NH2/H-terminated Si(100)-(2×1) (one of each per dimer, all NH2 on one side of the row), etch step (*Si)2(*SiH)Si(NH2) + HF(g) + HF(g) → (*Si)2SiF(NH2) + *SiH2 + HF(g) (HF breaking the Si-Si dimer bond, with a second HF as the proton's relay), in-plane cell area of 1.18 nm² | r2SCAN+rVV10 | post-reaction outward dipole of the simulation cell minus that of the pre-reaction surface (any gas-phase product excluded) 0.04 e Å
hydroxylated α-cristobalite SiO2(101) (single silanols, 4.9 OH/nm²), reaction O-H* + SiMeCl3 → O-SiMeCl2* + HCl (first ligand exchange), simulation cell of area 1.63 nm² | r2SCAN+rVV10 | difference in surface-normal dipole per cell, reacted surface without any gaseous product minus the step's starting surface (positive towards the vacuum) 0.11 e Å